HSE06 predicts that a substitutional gold dopant next to an interstitial vanadium atom in diamond cubic Si (charge +1, spin 1/2, about C2v symmetry, nucleus: Si with 3 Si at 2.33 to 2.36 Å and 1 Au at 2.40 Å, 4.65 Å from the atom with the most spin, mean of 2 alike) (remark: the ground state is unsure; may be spin-contaminated; rough, as it's sensitive to the k-mesh; the isotropic part lacks core polarization) has a Fermi-contact hyperfine coupling a for silicon-29 of 87.3 MHz and a silicon-29 dipolar hyperfine coupling constant (A∥ − A_iso)/2 of 22.2 MHz. r2SCAN on HSE06 geometries predicts that Si on Al's site next to Zr on Al's site in wurtzite AlN in P63mc (charge 0, spin 1, about C1 symmetry, nucleus: Si with 4 N at 1.71 to 1.79 Å, part of the defect, 3.2 Å from the atom with the most spin) (remark: the isotropic part lacks core polarization) has a Fermi-contact hyperfine coupling a for silicon-29 of -26.5 MHz and a silicon-29 dipolar hyperfine coupling constant (A∥ − A_iso)/2 of 0.88 MHz. DD-PBE0 on HSE06 geometries predicts that the (Si_{C} + O_{i}) complex in 4H-CSi in P6_3mc, no. 186 (4H polytype, charge -1, spin 1/2, on the hexagonal site of C, about Cs symmetry, nucleus: Si with 3 C at 1.86 to 1.89 Å and 1 Si at 2.22 Å, 2.22 Å from the atom with the most spin) (remark: this charge is never the stable one; the isotropic part lacks core polarization) has a Fermi-contact hyperfine coupling a for silicon-29 of -172 MHz and a silicon-29 dipolar hyperfine coupling constant (A∥ − A_iso)/2 of -28.2 MHz. PBEsol on HSE06 geometries gives the (La_{Zr} + N_{O}) complex in zircon-type O4SiZr (charge +1, spin 1/2, about C1 symmetry, nucleus: Si with 3 O at 1.59 to 1.60 Å and 1 N at 1.81 Å, 1.81 Å from the atom with the most spin) (remark: a lower, rearranged state exists; the isotropic part lacks core polarization) a Fermi-contact hyperfine coupling a for silicon-29 of -0.81 MHz and a silicon-29 dipolar hyperfine coupling constant (A∥ − A_iso)/2 of -2.91 MHz. DD-PBE0 on HSE06 geometries predicts that Co on Si's site in zinc-blende SiGe in F-43m (an ordered alloy, charge 0, spin 1/2, about C3v symmetry, nucleus: Si with 4 Ge at 2.39 to 2.41 Å, 3.97 Å from the atom with the most spin, mean of 3 alike) (remark: may be spin-contaminated; the isotropic part lacks core polarization) has a Fermi-contact hyperfine coupling a for silicon-29 of -19.8 MHz and a silicon-29 dipolar hyperfine coupling constant (A∥ − A_iso)/2 of -3.08 MHz. DD-PBE0 on HSE06 geometries predicts that Al on Si's site next to interstitial K in α-quartz SiO2 in P3221 (charge +1, spin 1/2, about C1 symmetry, nucleus: Si with 4 O at 1.59 to 1.67 Å, 1.67 Å from the atom with the most spin) (remark: HSE06, which gave the structure, may spread the hole too far; the isotropic part lacks core polarization) has a Fermi-contact hyperfine coupling a for silicon-29 of 25.0 MHz and a silicon-29 dipolar hyperfine coupling constant (A∥ − A_iso)/2 of -0.84 MHz. r2SCAN on HSE06 geometries gives the (B_{Si} + Si_{Hf}) complex in HfO4Si in I4_1/amd, no. 141 (charge 0, spin 1/2, about C1 symmetry, nucleus: Si with 4 O at 1.59 to 1.66 Å, 3.13 Å from the atom with the most spin) (remark: a lower, rearranged state exists; the isotropic part lacks core polarization) a Fermi-contact hyperfine coupling a for silicon-29 of 8.36 MHz and a silicon-29 dipolar hyperfine coupling constant (A∥ − A_iso)/2 of 0.83 MHz. r2SCAN on HSE06 geometries gives Pd on Si's site in beta-Si3N4 in P63/m (charge 0, spin 1, about C1 symmetry, nucleus: Si with 4 N at 1.68 to 1.74 Å, 3.07 Å from the atom with the most spin) (remark: the ground state is unsure; the isotropic part lacks core polarization) a Fermi-contact hyperfine coupling a for silicon-29 of 2.48 MHz and a silicon-29 dipolar hyperfine coupling constant (A∥ − A_iso)/2 of -0.53 MHz. HSE06 predicts that O on As's site next to Si on As's site in zinc-blende GaAs in F-43m (charge -1, spin 1/2, about C1 symmetry, nucleus: Si with 4 Ga at 2.37 to 2.42 Å, part of the defect, 4.53 Å from the atom with the most spin) (remark: this charge is never the stable one; rough, as it's sensitive to the k-mesh; the isotropic part lacks core polarization) has a Fermi-contact hyperfine coupling a for silicon-29 of -3.37 MHz and a silicon-29 dipolar hyperfine coupling constant (A∥ − A_iso)/2 of -0.94 MHz. PBEsol on HSE06 geometries predicts that the (Si_{Zr} + O_{i}) complex in m-O2Zr (charge -1, spin 1/2, about C1 symmetry, nucleus: Si with 4 O at 1.63 to 1.65 Å, part of the defect, 1.63 Å from the atom with the most spin) (remark: this charge is never the stable one; the isotropic part lacks core polarization) has a Fermi-contact hyperfine coupling a for silicon-29 of 4.79 MHz and a silicon-29 dipolar hyperfine coupling constant (A∥ − A_iso)/2 of -2.25 MHz. HSE06 predicts that Ni on Si's site in Si2N2O in Cmc21 (charge 0, spin 2, about C1 symmetry, nucleus: Si with 1 O at 1.61 Å and 3 N at 1.71 to 1.76 Å, 3.1 Å from the atom with the most spin) (remark: the isotropic part lacks core polarization) has a Fermi-contact hyperfine coupling a for silicon-29 of 7.14 MHz and a silicon-29 dipolar hyperfine coupling constant (A∥ − A_iso)/2 of -0.29 MHz.